Q: What does r²SCAN+D3(BJ) give for the (10-10) surface plane of Cu11Al (space group P-62m) (film 7.6 angstroms in thickness)?
A: The theoretical band gap Eg is 0.00 eV.

Q: What does HSE06 give for Ba4Mo2S7O (space group C2/m) (remark: doubtful: a missing or small moment may come from starting with too little spin, or none)?
A: The theoretical band gap Eg is 0.00 eV.

Q: What does rVV10 give for a sheet of Hf2TaSe4Te2 (space group C2/m) (1 layer)?
A: The theoretical band gap Eg is 0.00 eV.

Q: What does HSE12s give for a sheet of HfTaTi2Se8 (space group Cm) (2 layers)?
A: The theoretical band gap Eg is 0.00 eV.